Calculated properties

hybrid DFT (HSE06) gives a Si vacancy near the heterointerface of Si0.5Ge0.5 coherently grown on Si(001) (Δz = 0.7 Å into Si from interface 1, bonded to 1 Ge, 3 Si) (remark: one site in one model; one charge is only metastable; the defect moves or rebonds away from this site; a nearby site is lower; a lower state of another sort isn't counted; this method missed its lab check; includes rebonding) an optical (vertical) defect level for charge 0 → -1, referenced to the valence band edge of Si0.5Ge0.5 of 0.41 eV, an optical (vertical) defect level for charge -1 → 0, referenced to the valence band edge of Si0.5Ge0.5 of 0.11 eV and a total mass-weighted displacement, 0/-1 of 11.2 amu^½ Å.